Calculated properties

Formula, Case, Theory, Length of the new Al-O bond in the product [Å], Length of the new H-O bond in the product [Å]
α-cristobalite SiO2(101) with 4.9 single Si-OH groups per nm², "reaction O-AlH2(NEtMe2)* + O3 → O-AlH(NEtMe2)(OOOH)* (oxidant's insertion; following O-H* + AlH3(NEtMe2) → O-AlH2(NEtMe2)* + H2; the grafted Al is bonded to one O of the surface), 1.63 nm² simulation cell", r2SCAN+rVV10, 1.78, 0.98